Simulation summary

GGA-PBEsol run on PtPdSi2 (Pmc21), (010) facet, 18.2 Å film finished: workfunction = 4.86 eV
r2SCAN+rVV10 run on VNi3Te8 (C2/m), sheet, 2 layers finished: workfunction = 4.86 eV
GGA-PBEsol run on Fe3MnPtNi (P4mm), (110) facet, 3.6 Å film finished: workfunction = 4.70 eV
rev-vdW-DF2 run on L10 PdPt, (110) facet, 13.6 Å film finished: workfunction = 5.70 eV
WC run on Re (P63/mmc), (0001) facet, 4.5 Å film finished: workfunction = 4.89 eV [expt.: Re (hcp, P63/mmc): work function 5.5 eV ((0001) face, highest reported value)]
r²SCAN run on hexagonal ReB2 (P63/mmc), (10-10) facet, 7.6 Å film finished: workfunction = 4.82 eV
GGA-PBEsol run on NbW2 (P-3m1), (10-10) facet, 3.9 Å film finished: workfunction = 4.47 eV
PW91 run on TaPbSe2 (P-6m2), (11-20) facet, 6.8 Å film finished: workfunction = 4.27 eV
RPBE run on HfGa (P-6m2), (11-20) facet, 7.8 Å film finished: workfunction = 3.08 eV
GGA-PBE run on Ru2GeSi (P21), (100) surface, 4.8 Å film finished: workfunction = 4.54 eV
GGA-PBEsol run on Ti2SiGe (Pmn21), (100) surface, 9.2 Å film finished: workfunction = 3.94 eV
GGA-PBEsol run on ordered NbAs0.75P0.25 (Cm), (010) facet, 3.4 Å film finished: workfunction = 4.97 eV
PW91 run on ScCuSi (P-62m), (10-10) surface, 5.5 Å film finished: workfunction = 2.90 eV
GGA-PBEsol run on ordered TaW0.5Mo1.5 (Amm2), (010) facet, 9.2 Å film finished: workfunction = 4.72 eV
GGA-PBEsol run on HfNbC2, (11-20) film, about 8 Å thick ({110} on the underlying cubic axes), with Ta for the outermost Nb finished: workfunction = 3.80 eV
GGA-PBE run on CrN (P-6m2), (11-20) facet, 9.4 Å film finished: workfunction = 4.55 eV
GGA-PBE run on Pb3Sn2S5 (C2/m), (010) facet, 6.3 Å film finished: workfunction = 3.86 eV
DFT-LDA run on orthorhombic FeSe2, (100) facet, 21.2 Å film finished: workfunction = 4.95 eV
GGA-PBEsol run on CuAu-type NaBi, (110) facet, 7.2 Å film finished: workfunction = 3.79 eV
GGA-PBEsol run on tetragonal BaNi2As2, (101) facet, 11.6 Å film finished: workfunction = 4.17 eV
GGA-PBEsol run on Fe2PtCo (Pmmm), (110) facet, 4.2 Å film finished: workfunction = 4.92 eV
DFT-LDA run on V2MnFe (P4/mmm), (110) facet, 8.0 Å film (remark: doubtful) finished: workfunction = 4.95 eV
GGA-PBEsol run on ordered PtGe0.5Si0.5 (Pmc21), (010) facet, 12.2 Å film finished: workfunction = 4.63 eV
DFT-LDA run on Ni3Fe (I4/mmm), (100) facet, 7.1 Å film finished: workfunction = 4.63 eV
PW91 run on TaS (P-6m2), (11-20) facet, 9.8 Å film finished: workfunction = 4.05 eV
PBE+D3(BJ) run on Hf2ZrSe3Te3 (Cm), sheet, 2 layers finished: workfunction = 4.92 eV
vdW-DF-C09 run on FeB-type MnB (Pnma), (001) facet, 8.1 Å film finished: workfunction = 4.81 eV
WC run on CrB-type TaB, (001) facet, 9.4 Å film finished: workfunction = 3.67 eV [expt.: TaB (Cmcm): work function 2.89 eV]
GGA-PBE run on Sc2AlN3 (Immm), (001) facet, 4.6 Å film finished: workfunction = 3.23 eV
RPBE run on RuSbS (P21/c), (001) surface, 11.5 Å film finished: workfunction = 4.53 eV
r²SCAN run on In (I4/mmm), (110) surface, 9.7 Å film finished: workfunction = 4.08 eV [expt.: In (tetragonal, In type, I4/mmm): work function 4.08 eV]
GGA-PBE run on NiGe, (001) film, about 12 Å thick, with Al for the outermost Ge finished: workfunction = 3.93 eV